Calculated properties

r2SCAN+rVV10 gives the (100) surface of Cs2ReO3Cl3 (Pnma) (ending in Cs over O, from the bulk band edges) a valence band maximum below the vacuum level of 6.28 eV.

HSE06 hybrid DFT gives the (010) surface plane of Ba2InSe5Y (Cmc2_1) (Se termination above InSe, from the bulk band edges) a valence band maximum below the vacuum level of 6.30 eV.

r2SCAN meta-GGA gives the (10-11) surface plane of α-zinc silicate (O (out of ZnO) termination above Zn, Zn, O, Si, 2 O (out of 3 O) and 3 O, from the bulk band edges) a valence band maximum below the vacuum level of 7.76 eV.

HSE06 hybrid DFT predicts that the (11-1) surface plane of ordered AgTe0.5Se0.5S (Cc) (Ag0.5Se (out of AgSe) termination above Ag, from the bulk band edges) has a valence band maximum below the vacuum level of 5.86 eV.